formula	symmetry	case	theory	remark	result
TiBiAl2O6	R3	lattice fixed to that of TiBiFe2O6	PBE	-	DOS near EF (about ±0.2 eV) 0.556 states/eV per atom; spin polarisation near the Fermi level 99.98 %; maximum local spin moment 0.751 μ_B
LaAlRu	Imma	+1.5% biaxial strain in the (001) plane	PBE	-	volume 20.5 Å³/atom
HgZnSTe	R3m	-	PBE	-	incompressibility 47 GPa
Al2SeS	P3m1	(0001)-plane biaxial strain: +3%	PET-OMAD-S+D3(BJ) (machine-learned potential)	-	volume 22.8 Å³/atom
MgGeSi2O6	R3	on the lattice of MgGeTi2O6	B3LYP	-	computed minimum vertical band gap 4.255 eV
PtCdSeTe	P4/mmm	-	PBEsol	-	E_form -0.16 eV per atom
TlGaTe2	I4/mcm	-1.5% uniaxial strain along [001]	HSE06@PBE	-	computed minimum vertical band gap 0.583 eV
SnSiS4	P-4m2	-	LDA	-	lowest optical phonon frequency at Γ (imaginary shown as negative) 47.08 cm-1
zircon-type yttrium arsenate	-	-	PBE0@PBE	-	computed minimum vertical band gap 6.404 eV
As3InO4Se2	Amm2	-	MACE-MPA-0 (machine-learned potential)	-	E_form -0.76 eV per atom
orthorhombic nickel monosilicide	Pnma	(010) in-plane biaxial strain of -3%, no out-of-plane cell relaxation	PBEsol	-	nearest-neighbor distance averaged over all atoms 2.234 Å; minimum first-shell distance around Ni 2.234 Å; maximum distance from Ni to its first-shell neighbors 2.593 Å
Ru4CSi3	R3	-	LAK	doubtful: the gap is so narrow that the bands may be crossed or inverted	computed VBM–CBM gap 0.14 eV
Mg2NiCd2Zn	F222	uniaxial [100] strain of +2%, laterally clamped	r2SCAN	-	nearest-neighbor distance averaged over all atoms 2.649 Å; minimum first-shell distance around Cd 2.706 Å; maximum distance from Cd to its first-shell neighbors 3.564 Å
CaCo2Zn9	P6/mmm	(0001) in-plane biaxial strain of -3.6%, no out-of-plane cell relaxation	PBEsol	doubtful: the average over energy may be far from the value at the Fermi level itself, and can even change the other way	DOS near EF (about ±0.4 eV) 0.495 states/eV per atom
GeHf5N8	Pm	-	PET-OMat-S+D3(BJ) (machine-learned potential)	-	volume 15.2 Å³/atom
ReMoS4	P-3m1	-	PBEsol	-	DOS near EF (about ±0.4 eV) 0.452 states/eV per atom